formula; space group; case; functional; result
Mg4CdZnO6; C2/m, no. 12; -; SevenNet-0+D3(BJ) (machine-learned potential); lowest ω_opt(Γ) (< 0 if imaginary) 118.0 cm⁻¹
HfSn3S8; P2, no. 3; -; DFT (r2SCAN); "highest phonon frequency at q = 0 for the cell used in the calculation 361.9 cm⁻¹; excess enthalpy over a mechanical mixture of Pbcn SnS2 and Pbcn HfS2 4.833 meV per atom"
Mo2NiGa; F-43m; on the lattice of Fe2NiGa; DFT (r2SCAN); "spin polarization near the Fermi level 42.85 %; max. atomic spin moment m_s 0.561 μ_B"
CdHg2MgSSe3; Pm, no. 6; -; DFT-PBEsol; "Voigt–Reuss–Hill shear modulus 14.49 GPa; modulus of elasticity (Hill average) 39.74 GPa; highest phonon frequency at q = 0 for the cell used in the calculation 323.3 cm⁻¹; excess enthalpy over a mechanical mixture of Pm Cd3MgSSe3 and Pm Hg3MgSSe3 5.013 meV per atom; Poisson's ratio from the Hill-averaged bulk and shear moduli 0.371; aggregate compressional wave velocity V_P 3.381 km s⁻¹"